DFT results

Crystal  Space group  Case  Theory  Remark  Surface energy [J/m²]
Ge3Se2Te(010) slab  P21/m  film 10.1 angstroms in thickness  r²SCAN  doubtful: it includes the strain energy of another functional's geometry  0.24